First-principles data

Crystal & Symmetry & measured & Method & Formation energy [eV per atom] \\
\hline
NaOH·H2O & Pc & NaOH(H2O) (Pbca): formation enthalpy -732.7 kJ/mol, or -1.266 eV/atom (298 K) & rev-vdW-DF2 & -1.2 \\
Li12Zn3Al3Sn2 & R3m & - & r²SCAN & -0.3 \\
SrAuH & P4/nmm & - & r²SCAN & -0.7 \\
Sr3(SeO3)2Cl2 & C2 & - & r²SCAN & -2.3 \\
Li6BeO4 & Fd-3m & - & r²SCAN & -2.1 \\
ThAsPo2 & Cmcm & - & r2SCAN+rVV10 & -0.9 \\
Ag2GaSe2Br & I-4m2 & - & HSE & -0.5 \\
Lu2Pd6BH & Fm-3m & - & r²SCAN & -0.7 \\